With DFT (PBEsol), we obtain for a (110)-oriented surface of IrRu2Si3 in P4/mmm (4.2 Å thick layer) a surface energy of 1.67 J/m^2. Calculations on the (100) surface of V2WCr3 in Cmmm (8.3 Å film) with r2SCAN meta-GGA yield a surface energy of 3.32 J/m^2. With DFT (PBEsol), we obtain for a (11-20)-oriented surface of AlAgCo2 in P3m1 (8.1 Å thick layer) a surface energy of 1.52 J/m^2. Calculations on a (100)-oriented surface of ZrLaSi in P4/nmm (6.4 Å thick layer) with r2SCAN meta-GGA yield a surface energy of 1.36 J/m^2.